Simulation summary

mBEEF gives Pt2Pd4In (C2/m, #12) a DOS within ~0.2 eV of EF of 0.903 states/eV per atom.
DFT-r2SCAN gives the (11-20) surface of BaSc2S3 (P-3m1, #164) (d_slab = 7.6 Å) a DOS within ~0.2 eV of EF of 0.549 states/eV per atom.
DFT-PBEsol gives Cs4MgAs2 (R-3m, #166) a volume per atom of 46.8 Å³ per atom.
MACE-MPA-0 (machine-learned potential) predicts that the point defect Sc_Zn in zincblende ZnS (F-43m, #216) (1/27 substitution) has a substitution energy E_sub of -1.70 eV.